Computed values

## Ru(0001), with a full layer of H in fcc hollows, MoO2Cl2 adsorbed, 1.01 nm² cell
optB88-vdW//r2SCAN+rVV10 results
remark: not checked against measurements
adsorption energy of the intact molecule, negative when bound: -0.50 eV

## a-Al2O3 with a surface OH coverage of 7.2 per nm², (ethylcyclopentadienyl)(pyrrolyl)ruthenium adsorbed, slab cell with a surface area of 1.11 nm²
rev-vdW-DF2//r2SCAN+rVV10 results
remark: not checked against measurements; one patch of a glass that a learned potential made; the slab has a lower form
adsorption energy of the intact molecule, negative when bound: -1.84 eV

## bare Mo(110) slab, MoO2Cl2 adsorbed on a full inhibitor layer of trimethylamine (bound by NMe3 → C3H8N* + ½ H2; 3.3 per nm²), less one molecule per cell,, slab cell with a surface area of 1.54 nm²
r2SCAN+rVV10 results
remark: not checked against measurements; a better pose may have been missed; its electronic state is in doubt
adsorption energy of the intact molecule, negative when bound: -4.56 eV

## a-SiO2 with a surface OH coverage of 4.1 per nm², tetrakis(dimethylamido)hafnium adsorbed on a full inhibitor layer of 2,2,6,6-tetramethyl-3,5-heptanedione (enol) (bound by Hthd + OH* → C11H19O2* + H2O; 1.4 per nm²), less one molecule per cell,, slab cell with a surface area of 1.45 nm²
rev-vdW-DF2//r2SCAN+rVV10 results
remark: not checked against measurements; one patch of a glass that a learned potential made; the slab has a lower form
adsorption energy of the intact molecule, negative when bound: -0.96 eV

## a-Si3N4 with 4.3 NH2/nm² and 4.3 NH/nm², tetrakis(dimethylamido)hafnium adsorbed on a full inhibitor layer of HCOOH (bound by HCOOH + NH2* → CHO2* + NH3; 4.3 per nm²), less one molecule per cell,, slab cell with a surface area of 1.16 nm²
HSE06-D3(BJ)//r2SCAN+rVV10 results
remark: not checked against measurements; one patch of a glass that a learned potential made; the slab has a lower form
adsorption energy of the intact molecule, negative when bound: -1.12 eV

## bare TiN(100), H2 adsorbed on a full inhibitor layer of hexamethyldisilazane (bound by SiMe3(NHSiMe3) → Si2C6H18N* + ½ H2; 1.7 per nm²), 1.78 nm² cell
optB88-vdW//r2SCAN+rVV10 results
remark: r2SCAN+rVV10 missed its lab check on layers' densities and losses
adsorption energy of the intact molecule, negative when bound: -0.07 eV

## bare Cu(111) slab, H2O adsorbed on a full inhibitor layer of aniline (bound by aniline → C6H6N* + ½ H2; 5.4 per nm²), slab cell with a surface area of 1.48 nm²
rev-vdW-DF2//r2SCAN+rVV10 results
remark: r2SCAN+rVV10 missed its lab check on layers' densities and losses; the reference surface relaxed to a lower form
adsorption energy of the intact molecule, negative when bound: 0.00 eV

## amorphous WO3 surface bearing 4.1 OH groups per square nanometer, a model of the native oxide on W metal, tetraisopropoxohafnium adsorbed, slab cell with a surface area of 1.46 nm²
HSE06-D3(BJ)//r2SCAN+rVV10 results
remark: not checked against measurements; one patch of a glass that a learned potential made
adsorption energy of the intact molecule, negative when bound: -1.94 eV

## bare W(110) slab, Mo(C6H6)2 adsorbed on a full inhibitor layer of acetic acid (bound by AcOH → C2H3O2* + ½ H2; 7.4 per nm²), less one molecule per cell,, slab cell with a surface area of 1.48 nm²
r2SCAN+rVV10 results
remark: not checked against measurements; a structure isn't fully relaxed
adsorption energy of the intact molecule, negative when bound: -0.40 eV

## hydroxylated monoclinic ZrO2(-111), with 4.5 bridging OH per nm², bis(ethylcyclopentadienyl)ruthenium adsorbed on a full inhibitor layer of aniline (bound by aniline + OH* → C6H6N* + H2O; 2.3 per nm²), less one molecule per cell,, 1.33 nm² cell
rev-vdW-DF2//r2SCAN+rVV10 results
remark: not checked against measurements
adsorption energy of the intact molecule, negative when bound: -1.04 eV

## a-HfO2 with a surface OH coverage of 6.7 per nm², bis(cyclopentadienyl)dimethylhafnium adsorbed on a full inhibitor layer of aniline (bound by aniline + OH* → C6H6N* + H2O; 4.2 per nm²), slab cell with a surface area of 1.19 nm²
HSE06-D3(BJ)//r2SCAN+rVV10 results
remark: not checked against measurements; one patch of a glass that a learned potential made
adsorption energy of the intact molecule, negative when bound: -0.72 eV

## amorphous Si2N2O surface terminated with 1.7 NH2, 3.4 OH and 3.4 NH groups per nm², tricarbonyl(trimethylenemethane)ruthenium adsorbed on a full inhibitor layer of (dimethylamino)trimethylsilane (bound by SiMe3(NMe2) + H* → SiC3H9* + C2H7N; 2.5 per nm²), less one molecule per cell,, slab cell with a surface area of 1.18 nm²
HSE06-D3(BJ)//r2SCAN+rVV10 results
remark: not checked against measurements; one patch of a glass that a learned potential made; the slab has a lower form
adsorption energy of the intact molecule, negative when bound: -0.64 eV

## a-TiO2 with a surface OH coverage of 4.1 per nm², TiCl4 adsorbed on a full inhibitor layer of butanethiol (bound by BuSH + OH* → C4H9S* + H2O; 2.7 per nm²), slab cell with a surface area of 1.46 nm²
HSE06-D3(BJ)//r2SCAN+rVV10 results
remark: not checked against measurements; one patch of a glass that a learned potential made
adsorption energy of the intact molecule, negative when bound: -1.85 eV

## Mo native oxide, modeled as a-MoO3 with 4.1 OH/nm², tricarbonyl(trimethylenemethane)ruthenium adsorbed on a full inhibitor layer of 3-hexyne (bound by hexyne + H* → C6H11*; 2.7 per nm²), less one molecule per cell,, slab cell with a surface area of 1.46 nm²
HSE06-D3(BJ)//r2SCAN+rVV10 results
remark: not checked against measurements; one patch of a glass that a learned potential made
adsorption energy of the intact molecule, negative when bound: -0.82 eV